Computed values

Crystal & Symmetry & System & Method & Remark & Result \\
\hline
ScAgGe & P-6m2 & - & r2SCAN & - & volume per atom 19 Å3/atom \\
Zn₂Al₇ & P-31m & - & PBEsol & - & bulk elastic modulus 84 GPa \\
Ni5B3 & Fmmm & Zn substituting for Ni (4-fold site), 1 in 20 & PET-OMat-S (machine-learned potential) & - & energy of substitution 1.2 eV \\
alpha-MoB₂ & - & - & LDA & - & DOS within ~0.4 eV of EF 0.495 states/eV per atom \\
Bi₃Se₃O & P6₃/m & point defect Cl_O, 1 in every 4 substituted & SCAN+rVV10 & doubtful & DOS within ~0.4 eV of EF 0.276 states/eV per atom \\
V3Ga2N & P4132 & F substituting for N, 1 in 4 & r²SCAN+SOC & - & energy of substitution 0.9 eV \\
Sb₂STe₂ & Pm & - & HSE06+D3 & - & volume per atom 31 Å3/atom \\
VBiO₃ & Pnma & - & MS-B86bl & - & max. atomic spin moment ms 1.858 Bohr magnetons \\
Nb₅Se₄ & I4/m & point defect Bi_Nb (7-fold site), 1 in every 15 substituted & HSE06 & - & energy of substitution 4.1 eV \\
CuWO₄ & P2₁/c & (001) surface plane, thickness t = 10.5 Å & PBEsol & not the ground state; doubtful & E_vac − EF 6.4 eV \\
monoclinic WO3 & P21/c & Lu substituting for W (site 2 of 2), 1 in 8 & vdW-DF2 & doubtful: a missing or small moment may come from starting with too little spin, or none & net spin magnetization integrated over the cell 0.949 Bohr magnetons; max. atomic spin moment ms 0.347 Bohr magnetons \\
Ti₄Nb₄Zn & I4/mmm & point defect Nb_Ti (q = 0), 27-atom supercell, elemental reference states & HSE06 & doubtful: it includes the strain energy of another functional's geometry & ΔEf -0.2 eV \\
Ag₂In & Pnma & (010) surface plane, thickness t = 8.4 Å & optPBE-vdW & - & calculated electronic band gap 0.0 eV \\
ThNiPb & F-43m & (110) surface plane, thickness t = 9.3 Å & r2SCAN & - & mean nearest-neighbour distance 2.673 Å; z_max − z_min of the slab's atomic positions 7.410 Å; minimum distance between any two atoms 2.553 Å \\
2H-VSe₂ & P6₃/mmc & nanosheet, thickness of 2 layers & r²SCAN+D3(BJ)-ATM & - & net magnetization 0.3 μB/atom \\
La₃Ag₂Zn & P4/mmm & (110) surface plane, thickness t = 7.9 Å & PET-OMAD-S (machine-learned potential) & - & surface energy γ 0.7 J m⁻² \\